Computed values

In substituting for Nb in palmierite-type Ba3Nb2O8 [R-3m] (1 in 4) was studied in MACE-MPA-0 (machine-learned potential), where its substitution energy equals 8.54 eV.

Within DFT-PBEsol, Si on the In site (Si_In) (6-fold site) in orthorhombic barium indium oxide (1/8 substitution) is found to have a substitution energy of -2.18 eV.

Within PBEsol+D3, As on the S site (As_S) (site 2 of 3) in Ba2Sn3S8 [C2/m] (1/16 substitution) (remark: doubtful: it includes the strain energy of another functional's geometry) is found to have a substitution energy of 2.09 eV.

S on the Se site (S_Se) in YSeO3F [P21/c] (1/4 substitution) was studied in DFT-r2SCAN, where its substitution energy equals -1.02 eV.

Ag on the Ti site (Ag_Ti) in D022 titanium trialuminide (1/16 substitution) was studied in optB88-vdW (remark: doubtful: it includes the strain energy of another functional's geometry), where its substitution energy equals 2.02 eV.

Mo on the Cd site (Mo_Cd) in stannite-type Cu2CdGeTe4 (1/5 substitution) was studied in PET-OMat-S (machine-learned potential), where its substitution energy equals 2.39 eV.

Sr on the K site (Sr_K) (3-fold site) in K7NbAs4 [Pmn21] (1/14 substitution) was studied in PET-OMat-S (machine-learned potential), where its substitution energy equals -0.32 eV.

As on the Bi site (As_Bi) (next to 1 Sb and 5 Se) in Bi3SbSe3 [P21/m] (1/12 substitution) was studied in DFT-PBEsol, where its substitution energy equals 0.73 eV.

Within DFT-r2SCAN, Sn on the Te site (Sn_Te) in mercury(II) telluride [F-43m] (1/16 substitution) (remark: doubtful) is found to have a substitution energy of 1.41 eV.

Within DFT-r2SCAN, Co substituting for Ni in RuPtNi2Si8 [P-1] (1 in 6) is found to have a substitution energy of -0.30 eV.

Cd on the Si site (Cd_Si) in α-quartz silicon(IV) oxide (1/18 substitution) was studied in LAK (remark: doubtful: it includes the strain energy of another functional's geometry), where its substitution energy equals 11.26 eV.

Within rVV10, vanadium on the Mo site in W2MoS4Se2 [P-6m2] (1/4 substitution) is found to have a substitution energy of 0.11 eV.

Vanadium on the Ta site (site 1 of 2) in 4Hb-tantalum disulphide (1/12 substitution) was studied in DFT-r2SCAN (remark: doubtful: it includes the strain energy of another functional's geometry), where its substitution energy equals 0.03 eV.

Within r2SCAN+rVV10+SOC, Ag on the Ti site (Ag_Ti) in ZrTiCu [P4/nmm] (1/8 substitution) (remark: doubtful: it includes the strain energy of another functional's geometry) is found to have a substitution energy of 1.35 eV.

Hf substituting for Ta in Ta2CoAl3 [R-3m] (1 in 8) was studied in DFT-r2SCAN, where its substitution energy equals -0.08 eV.

Ta on the Cd site (Ta_Cd) in tetragonal copper cadmium germanium selenide (1/4 substitution) was studied in DFT-r2SCAN, where its substitution energy equals 1.48 eV.

Ge on the W site (Ge_W) in 2H-tungsten(IV) selenide [P63/mmc] (1/18 substitution) was studied in HSE06+D3(BJ), where its substitution energy equals 4.52 eV.

Within AM05, Sb on the Sn site (Sb_Sn) (site 2 of 3) in MgLa2Sn8 [Cmmm] (1/24 substitution) (remark: doubtful: it includes the strain energy of another functional's geometry) is found to have a substitution energy of -0.08 eV.

Y on the Sc site (Y_Sc) in thortveitite-type scandium digermanate (1/6 substitution) was studied in DFT-r2SCAN, where its substitution energy equals -0.65 eV.

Pb on the Si site (Pb_Si) in SrAgCuSi2 [I-4m2] (1/10 substitution) was studied in DFT-PBEsol, where its substitution energy equals 0.72 eV.

Within DFT-r2SCAN, Zr on the Nb site (Zr_Nb) in TaNb2W4Mo [Pmmm] (1/8 substitution) is found to have a substitution energy of 0.75 eV.

Lu on the Sc site (Lu_Sc) (12-fold site) in Sc3Rh [Pnma] (1/24 substitution) was studied in MACE-MPA-0 (machine-learned potential), where its substitution energy equals 0.06 eV.

Ga on the Sn site (Ga_Sn) (site 1 of 2) in Sn2Ge9Si [P3m1] (1/8 substitution) was studied in DFT-r2SCAN (remark: doubtful), where its substitution energy equals -0.39 eV.

Al on the N site (Al_N) (site 1 of 2) in arsenopyrite-type iridium dinitride (1/24 substitution) was studied in DFT-HSE06, where its substitution energy equals 2.98 eV.

Zr on the Sc site (Zr_Sc) in ScFe2CP [Cmcm] (1/6 substitution) was studied in DFT-PBEsol, where its substitution energy equals -0.08 eV.

Pb on the In site (Pb_In) (site 1 of 2) in Au12CuIn3 [P4/mmm] (1/6 substitution) was studied in OFR2 (remark: doubtful: it includes the strain energy of another functional's geometry), where its substitution energy equals 0.90 eV.

P substituting for O (next to 1 Ru) in layered perovskite Sr2RuO4 [I4/mmm] (1 in 20) was studied in DFT-r2SCAN, where its substitution energy equals 5.46 eV.

Within DFT (LDA), S substituting for P (site 2 of 3) in In5GaP6 [P1] (1 in 18) (remark: doubtful: it includes the strain energy of another functional's geometry) is found to have a substitution energy of 0.04 eV.

Cl on the Te site (Cl_Te) (site 1 of 2) in Cd7S2Se3Te2 [Cm] (1/6 substitution) was studied in r2SCAN+D3(BJ)-ATM+SOC (remark: doubtful: it includes the strain energy of another functional's geometry), where its substitution energy equals -0.14 eV.

Within DFT-HSE06, Cd on the Ga site (Cd_Ga) in LaRu2Ga2B [P4/mmm] (1/8 substitution) is found to have a substitution energy of 1.43 eV.

Within PET-OMat-S (machine-learned potential), In on the Zn site (In_Zn) in Pd7ZnSb2As2 [C2/m] (1/4 substitution) is found to have a substitution energy of -0.42 eV.

Within r2SCAN+D3(BJ), Hg on the In site (Hg_In) (next to 4 P) in In3Ga3P2As4 [P3m1] (1/9 substitution) (remark: doubtful: it includes the strain energy of another functional's geometry) is found to have a substitution energy of 1.61 eV.